Simulation summary

Bi4SeTe5 [P2/m] by HLE16 -> median optical transition energy 2.419 eV
NbGe2 [P3212] by AM05 -> DOS within ~0.4 eV of EF 0.357 states/eV per atom
orthorhombic WP (110) surface, 8.4 Å thin film by r²SCAN -> DOS within ~0.2 eV of EF 0.537 states/eV per atom
Ta2W2S7Te [P3m1] by r2SCAN+D3(BJ)+SOC -> DOS within ~0.4 eV of EF 0.336 states/eV per atom
MgGaSnN3 [Cc] by r²SCAN -> lattice parameter along the a axis 10.05 Å, length of lattice vector b 5.798 Å, c-axis lattice parameter 5.362 Å
Ti6Pb2O [P-3m1], (10-10) surface, 20.6 Å film by GGA-PBEsol -> DOS within ~0.2 eV of EF 1.079 states/eV per atom
InAlGa₂Mn₂ [Amm2] by GGA-PBEsol -> volume per atom 16.6 A^3/atom
Pb₄Mg₂S₃Se₃ [P1], Sb dopant on a S site (site 2 of 3), substitution level 1/6 by PET-OMat-S (machine-learned potential) -> substitution energy 2.07 eV
NiRhP (10-10) surface [P-62m], 20.4 Å thin film by optB88-vdW -> DOS within ~0.2 eV of EF 0.559 states/eV per atom
CuAg₃ [P-6m2] by GGA-PBEsol -> DOS within ~0.2 eV of EF 0.292 states/eV per atom, Fermi velocity averaged over the Fermi surface 12.16 10⁵ m/s, Voigt–Reuss–Hill shear modulus 37.90 GPa, aggregate Young's modulus Y (VRH) 103.4 GPa, elastic tensor component C11 189.2 GPa, elastic tensor component C12 114.2 GPa
SrBiFeTiO6 [R3] by PBEsol+DMFT (remark: not the ground state) -> largest persistent d-electron local moment in the paramagnet 4.675 μB, max. instantaneous d moment 4.707 μB
FeGe₃ [P-1] by MACE-MPA-0 (machine-learned potential) -> enthalpy of formation 0.06 eV per atom